DFT results

Task: estimate the hybrid DFT (HSE06) result for the (010) surface of ordered GeS0.5Te0.5 (space group P21/m, no. 11) (8.0 Å thick film).
Answer: specific surface energy 0.15 J m⁻²

Q: What does DFT (r2SCAN) give for the (10-10) surface of ThNF (space group R-3m) (4.6 Å film)?
A: The specific surface energy is 1.59 J m⁻².

Task: estimate the DFT-LDA result for the (11-20) surface of IrRhSi2Zn4 (space group P-6m2, no. 187) (6.0 Å thick film) (remark: doubtful: it includes the strain energy of another functional's geometry).
Answer: specific surface energy 1.98 J m⁻²

Q: What does r²SCAN+SOC give for the (010) surface of GePdY2 (space group P21/m, no. 11) (12.8 Å thick film) (remark: doubtful: it includes the strain energy of another functional's geometry)?
A: The specific surface energy is 1.34 J m⁻².

Q: What does hybrid DFT (HSE06) give for the (100) surface of Ir3RhAl4 (space group I4/mmm) (6.3 Å film) (remark: doubtful: it includes the strain energy of another functional's geometry)?
A: The specific surface energy is 2.25 J m⁻².

Q: What does MACE-MPA-0 (machine-learned potential) give for the (311) surface of L12 Pt3In (space group Pm-3m) (4.8 Å film)?
A: The specific surface energy is 1.49 J m⁻².

Q: What does DFT (PBEsol) give for the (110) surface of CdF2 (space group P42/mnm, no. 136) (10.8 Å thick film)?
A: The specific surface energy is 0.43 J m⁻².

Task: estimate the hybrid DFT (HSE06) result for the (010) surface of CuGa2Sc2 (space group C2/m, no. 12) (6.2 Å thick film) (remark: doubtful: it includes the strain energy of another functional's geometry).
Answer: specific surface energy 1.69 J m⁻²